Task: estimate the r2SCAN on HSE06 geometries result for a Zn atom occupying a Si lattice site in 3C-CSi in F-43m (3C phase, S = 3/2 center with net charge +1 e, local symmetry close to Td).
Answer: total carbon spin population 2.69 electrons, total silicon spin population 0.10 electrons and total zinc spin population 0.22 electrons